Compound & Symmetry & Case & measured & Functional & Remark & Result \\
\hline
ordered BaHf$_{0.5}$Zr$_{0.25}$Ti$_{0.25}$O$_{3}$ & I4mm & under uniaxial strain of -0.5% in the [100] direction & - & PBEsol & doubtful & hole mass (harmonic mean over directions) 1.244 m_e \\
CrSi$_{2}$ (chromium disilicide) & P6$_{4}$22 & uniaxial strain ∥ [0001]: +2.4%, transverse dimensions constant & unstrained CrSi2 (C40, P6222): hole mass 5 m_e (density-of-states, approximate) & PBEsol & - & hole mass (harmonic mean over directions) 1.105 m_e; energy relative to the unstrained cell 8.513 meV/atom; uniaxial stress, positive in tension 9.447 GPa \\
TiSnS$_{4}$ & P3m1 & uniaxial strain ∥ [11$\bar{2}$0]: -2.25%, transverse dimensions constant & - & PBE+D3(BJ) & doubtful: the gap is so narrow that the bands may be inverted & hole mass (harmonic mean over directions) 0.209 m_e \\
GeSiN$_{2}$O & Cm & (001) biaxial strain, ε = -1% & - & LDA & doubtful & hole mass (harmonic mean over directions) 3.066 m_e \\